Q: What does r²SCAN give for InNi2Sc3 [P4/mmm, tetragonal]?
A: The unscreened plasma energy of free electrons is 5.23 eV, the least unscreened plasma energy over polarisations is 4.83 eV, the lowest plasmon is 13.07 eV, the sunlight absorbed by an opaque piece is 46 %, the daylight through a 10 nm film is 36 % and the width of hyperbolic range is 0.00 eV.

Task: estimate the r²SCAN result for InCuRhMg [F-43m, cubic].
Answer: unscreened plasma energy of free electrons 7.08 eV, lowest plasmon 12.68 eV, plasmonic quality −ε1/ε2 at 633 nm 0.60, sunlight absorbed by an opaque piece 32 %, daylight through a 10 nm film 48 % and mean interband ε2 from 800 to 2500 nm 13

Q: What does r2SCAN+rVV10 give for SnAuGeAs [R3m, rhombohedral]?
A: The unscreened plasma energy of free electrons is 4.87 eV, the least unscreened plasma energy over polarisations is 4.50 eV, the lowest plasmon is 13.13 eV, the sunlight absorbed by an opaque piece is 49 %, the daylight through a 10 nm film is 30 % and the width of hyperbolic range is 0.00 eV.

Task: estimate the r²SCAN result for MgSr [C2/m, monoclinic].
Answer: unscreened plasma energy of free electrons 4.01 eV, least unscreened plasma energy over polarisations 3.63 eV, lowest plasmon 8.79 eV, plasmonic quality −ε1/ε2 at 633 nm 1.3, sunlight absorbed by an opaque piece 30 % and daylight through a 10 nm film 48 %

Q: What does r²SCAN give for LaCu2In [Fm-3m]?
A: The unscreened plasma energy of free electrons is 4.10 eV, the lowest plasmon is 12.43 eV, the plasmonic quality −ε1/ε2 at 633 nm is 0.59, the sunlight absorbed by an opaque piece is 40 %, the daylight through a 10 nm film is 31 % and the mean interband ε2 from 800 to 2500 nm is 33.

Q: What does r²SCAN give for Zn2Ni3B [C2/m, monoclinic]?
A: The unscreened plasma energy of free electrons is 5.03 eV, the least unscreened plasma energy over polarisations is 4.27 eV, the lowest plasmon is 14.62 eV, the plasmonic quality −ε1/ε2 at 633 nm is 0.38, the sunlight absorbed by an opaque piece is 39 % and the daylight through a 10 nm film is 33 %.

Task: estimate the r²SCAN result for ZnPdYSi2 [I-4m2, tetragonal].
Answer: unscreened plasma energy of free electrons 4.49 eV, least unscreened plasma energy over polarisations 4.15 eV, lowest plasmon 16.18 eV, interband onset 0.57 eV, sunlight absorbed by an opaque piece 47 % and daylight through a 10 nm film 29 %

Task: estimate the r²SCAN result for Ga2Mo3VC2 [P3m1, trigonal].
Answer: unscreened plasma energy of free electrons 4.50 eV, least unscreened plasma energy over polarisations 2.17 eV, lowest plasmon 22.35 eV, sunlight absorbed by an opaque piece 44 %, daylight through a 10 nm film 27 % and width of hyperbolic range 0.00 eV